Simulation summary

Task: estimate the DFT-r2SCAN result for Mg interstitial in a-ZrO2 (charge state q = +2, lowest-energy site per supercell, averaged over supercells) (remark: this method missed its lab check; a learned potential made the glass).
Answer: distance from Mg to its nearest atom 1.99 Å